First-principles data

Within r²SCAN, ordered CaAl$_2$Sn$_{0.5}$Ge$_{0.5}$ (Cmmm, no. 65) (remark: doubtful) is found to have a lattice constant b of 9.041 Å.